Calculated properties

Si DB (three O back bonds) with the DB atom replaced by Al near the interface of SiO₂ on the (0001) and (000-1) faces of 4H-SiC, 4.6 Å into the amorphous SiO₂ from interface 1, the Si face (0001) of 4H-SiC against SiO₂ by r2SCAN (remark: one site in one model; not checked against measurements) => passivation reaction energy (negative if exothermic) exchanging atoms with fcc Al and Si (Fermi level at mid-gap of 4H-SiC) -1.55 eV
β-Si₃N₄(0001) slab covered with 6.0 Cl/nm² and 6.0 NH/nm², etch step (*N)SiCl3 + HF(g) → *NH + SiCl3F(g) (HF breaking the last Si-N back bond; once the site has reacted with 2 HCl), 1.50 nm² slab model by transition-state theory on RPBE//r2SCAN+rVV10 (remark: r2SCAN+rVV10 missed its lab check on barriers; a higher saddle may lie on the way; includes the strain of a crowded layer) => log10 of the elementary-step rate per free surface site in s⁻¹ from the gas at p = 1 Torr and T = 25 °C -13.9, log10 of the elementary-step rate per free surface site in s⁻¹ from the gas at p = 1 Torr and T = 250 °C -7.0, log10 of the elementary-step rate per free surface site in s⁻¹ from the gas at p = 1 Torr and T = 600 °C -3.2